Simulation summary

Within r²SCAN+rVV10, the reaction O-SiI3* + NH3 → O-SiI2(NH2)* + HI (co-reactant's ligand exchange; following O-H* + SiI4 → O-SiI3* + HI; the grafted Si is bonded to one O of the surface) on α-cristobalite SiO2(101) surface with 4.9 single silanol groups/nm² (1.63 nm² cell) is found to have a vacuum-aligned highest occupied eigenvalue of the initial slab of -6.91 eV, a lowest unoccupied orbital energy of the unreacted slab on the vacuum scale of -2.83 eV, a position of the slab's highest filled level on the vacuum scale following the reaction and release of any volatile product of -6.89 eV and an E_LUMO − E_vac of the slab after reaction, with any gaseous byproduct removed of -2.00 eV.